MACE-MPA-0 (machine-learned potential) predicts that Zn4ZrN2As2 [No. 123] (remark: doubtful: the cell is unstable against strain in DFT) has a shear modulus (Hill average) of 31.14 GPa, a Young's modulus (Hill average) of 85.54 GPa, an elastic constant C11 of 142.4 GPa, an elastic constant C12 of 124.4 GPa, an elastic constant C13 of 82.14 GPa and an elastic constant C33 of 156.2 GPa.
HSE06@PBE predicts that a 2D form of BiSb3S6 (remark: doubtful) has an ionization energy of 6.4 eV.
PBEsol+D3 gives a 2D form of In2Te3 an electron affinity of 4.3 eV.
PET-MAD-S 1.6 (machine-learned potential) gives NaAgIBr [R3m] a bulk modulus of 27 GPa.